Cr1 Mo1 S8 Sn2 [P3m1]; HSE06 hybrid DFT (remark: not the ground state); net moment: 0.17 μB/atom
Be1 Hg1 Mg2 S4 [R3m]; HSE06 hybrid DFT; mean electron mass: 0.25 m_e
C2 Si1 Ti1 [R3m]; HSE06 hybrid DFT; mean electron mass: 0.80 m_e
La2 P4 Sc1 Zr1 [P2/m]; DFT (PBEsol); phonon-limited resistivity at 300 K: 19.5 μΩ cm
C2 Mo1 V2 [R-3m]; r2SCAN meta-GGA; volume: 10.7 Å³/atom
KMg4P3 [R-3m]; PBEsol+D3; volume: 22.7 Å³/atom
Se3 Sn1 Sr2 [P-3m1]; DFT-LDA; energy of formation: -1.52 eV/atom
RbCoF6 [R-3m]; r²SCAN+rVV10; volume: 14.4 Å³/atom
ordered Zn₂AsI₀.₅Br₀.₅ [I-4], +1.6% (100) biaxial strain, out-of-plane dimension fixed; HSE06 hybrid DFT; theoretical smallest direct gap: 2.114 eV
CaY2Al9 [R-3m]; r2SCAN meta-GGA; volume: 19.8 Å³/atom
Al1 Ca1 Zn1 [Imma]; r2SCAN meta-GGA; phonon-limited resistivity at 300 K: 15.5 μΩ cm
Hf1 O8 P2 Sr1 [P-3]; HSE06 hybrid DFT; mean electron mass: 0.70 m_e
Al2 As1 Ga1 P2 [I-4m2]; r2SCAN meta-GGA (remark: doubtful); mean electron mass: 0.34 m_e
Zn6 Zr1 [Fm-3m]; MACE-MPA-0 (machine-learned potential); bulk modulus: 77 GPa
Au5Cu [P-62m]; r2SCAN meta-GGA; resistivity times mean free path, ρλ (along c): 9.402 10⁻¹⁶ Ω m²
HP-bismuth sesquioxide [P31c], (0001) in-plane biaxial strain of -1.6%; DFT (PBEsol) (remark: without LO-TO splitting); top optical phonon: 546 cm-1